Calculated properties

With DFT-r2SCAN, we obtain for the La7Ti8Sb8AsO48 (10-11) surface (No. 143) (remark: may be polar) a surface energy of 0.98 J/m².
Calculations on the Y3Ge5Br (001) surface (No. 59) with r2SCAN+rVV10 yield a surface energy of 0.23 J/m².
Calculations on the SrSO4 (310) surface (No. 141) with DFT-r2SCAN yield a surface energy of 0.44 J/m².
Calculations on the CdBe4Te5 (10-3) surface (No. 5) with r2SCAN+rVV10 yield a surface energy of 0.50 J/m².